{"compound": "TbPdAs", "space_group": "Pnma, #62", "system": "valence-band holes", "method": "r2SCAN with spin–orbit coupling", "remark": "The undoped crystal's own electrons and holes change the coefficient by 10 μV/K or more up to 10¹⁹ per cm³ at 300 K, up to 10²⁰ at 600 K and up to 10²⁰ at 900 K, and the second set's often at heavier doping and lower temperature too. Those values, of which some even have their sign reversed, hang on the overlap, and on giving electrons and holes the same relaxation time. r2SCAN can close a real gap. In the DFT code and without spin-orbit coupling, HSE06 gives these bands no gap", "highest power factor over relaxation time (300 K) [×10¹⁰ W/(m K² s)]": 4.9, "highest power factor over relaxation time (600 K) [×10¹⁰ W/(m K² s)]": 6.7, "highest power factor over relaxation time (900 K) [×10¹⁰ W/(m K² s)]": 11}
{"compound": "SnGeTe2", "space_group": "Pm, #6", "system": "conduction-band electrons", "method": "r2SCAN with spin–orbit coupling", "remark": "The undoped crystal's own electrons and holes change the coefficient by 10 μV/K or more up to 10¹⁸ per cm³ at 300 K, up to 10¹⁹ at 600 K and up to 10²⁰ at 900 K, and the second set's often at heavier doping and lower temperature too. Those values, of which some even have their sign reversed, hang on the gap, and on giving electrons and holes the same relaxation time. r2SCAN usually makes a gap too narrow. HSE06 gives these bands a gap of 0.16 eV", "highest power factor over relaxation time (with a coefficient of at least 100 microvolt per K, 300 K) [×10¹⁰ W/(m K² s)]": 5.3}